Computed values

| Formula | Space group | Case | Functional | Result |
|---|---|---|---|---|
| TiTaAl4 | Amm2, no. 38 | (010) face, film thickness 7.9 Å | PBE | mean distance to the nearest neighbour 2.754 Å; distance between the film's outermost nuclei 6.236 Å; shortest distance between two atoms 2.693 Å |
| In3P2Sb | Imm2, no. 44 | (010) face, film thickness 6.4 Å | PBE | electron affinity 4.43 eV |